First-principles data

- AlSiP$_{3}$ (001) (Pnma, #62), slab thickness = 9.1 Å: r2SCAN surface energy 0.75 J/m2
- cesium lead tribromide (Cmcm, #63), Se at the Br position (4-fold site), substituted fraction x = 1/18: HSE06 theoretical widest gap near the Fermi level 2.520 eV, theoretical gap between filled and empty levels 0.000 eV
- Cu2GeS3 (Imm2), (010) surface, 22.1 Å film: HSE06 (remark: doubtful: it includes the strain energy of another functional's geometry) surface energy 0.27 J/m2
- Au2Ag3 (R-3m), (10-11) surface, 9.9 Å film: HSE06 density of states within about 0.2 eV of the Fermi level 0.258 states/eV per atom
- Nb$_{5}$Ge$_{3}$ (Fmmm, #69), Be at the Ge position (10-fold site), substituted fraction x = 1/12: HSE06 density of states within about 0.4 eV of the Fermi level 0.283 states/eV per atom
- BaInP (Pnma), (100) surface, 11.4 Å film: optB88-vdW (remark: doubtful: it includes the strain energy of another functional's geometry) surface energy 0.88 J/m2
- NbMo$_{3}$Al$_{2}$C$_{2}$ (P3m1, #156), neutral vacant C site (next to 6 Mo), simulation box of 32 atoms: r2SCAN density of states within about 0.4 eV of the Fermi level 0.431 states/eV per atom
- FeIrPt6 (I4/mmm), (100) surface, 9.6 Å film: HISS (remark: doubtful: it includes the strain energy of another functional's geometry) surface energy 2.40 J/m2
- ordered Ge$_{6.5}$Si$_{0.5}$C (P1, #1), As at the Ge position (site 2 of 13), substituted fraction x = 1/26: PET-OMAD-S (machine-learned potential) substitution energy 0.53 eV
- Ga$_{3}$Al$_{2}$P$_{3}$Sb$_{2}$ (Imm2, #44): PBEsol formation energy -0.30 eV/atom
- BaCoSeSO$_{8}$ (Cm, #8): B3PW91 theoretical band gap 4.64 eV
- TiMnIrZn (110) (F$\bar{4}$3m, #216), slab thickness = 6.3 Å: r2SCAN (remark: doubtful) work function 4.57 eV
- BaCa$_{2}$Sn (001) (Cmcm, #63), slab thickness = 18.0 Å: rev-vdW-DF2 density of states within about 0.2 eV of the Fermi level 0.939 states/eV per atom
- IrRhZnSi (110) (F$\bar{4}$3m, #216), slab thickness = 4.2 Å: LDA (remark: doubtful: it includes the strain energy of another functional's geometry) surface energy 2.22 J/m2
- Ba3YHf2O9 (P-3m1): MN15-L density of states within about 0.4 eV of the Fermi level 0.586 states/eV per atom
- Ca$_{2}$Ni$_{12}$P$_{7}$ (P$\bar{6}$, #174), Sr at the Ca position (15-fold site), substituted fraction x = 1/4: optB88-vdW density of states within about 0.4 eV of the Fermi level 0.557 states/eV per atom
- half-Heusler TiPtGe, Mo at the Ge position, doped with 25% molybdenum: WC (remark: doubtful: the moment doesn't fit the electron count, so bands are partly filled on this k-mesh) net spin moment of the cell 0.638 μB, largest spin moment on one atom 0.546 μB
- cesium hexachloroselenate(IV) (Fm$\bar{3}$m, #225), (110) facet, slab thickness = 14.5 Å: LDA electron affinity 4.21 eV
- hcp ruthenium metal (10$\bar{1}$1) (P6$_{3}$/mmc, #194), slab thickness = 8.2 Å: PBEsol surface energy 3.39 J/m2
- InGa$_{3}$P$_{2}$As$_{2}$ (010) (Cm, #8), slab thickness = 6.0 Å: HSE06@PBE electron affinity 4.55 eV
- HgZn6Te7 (P1), neutral Te vacancy (site 5 of 7), 28-atom cell: r2SCAN+D3(BJ)-ATM theoretical widest gap near the Fermi level 1.465 eV, theoretical gap between filled and empty levels 1.465 eV
- Al2SiTe (I-42d): PET-OMAD-S (machine-learned potential) shear modulus (Hill average) 26.39 GPa, Young's modulus (Hill average) 68.03 GPa, elastic constant C11 77.37 GPa, elastic constant C12 42.48 GPa, elastic constant C13 41.17 GPa, elastic constant C33 78.72 GPa
- FePd$_{3}$ (100) (I4/mmm, #139), slab thickness = 5.8 Å: PBEsol work function 4.81 eV
- LaLuCu$_{2}$O$_{5}$ (Cm, #8): r2SCAN (remark: doubtful: the cell and its end members may not have kept one structure) energy of mixing from La2Cu2O5 and Lu2Cu2O5 in the C2/m structure 14.26 meV/atom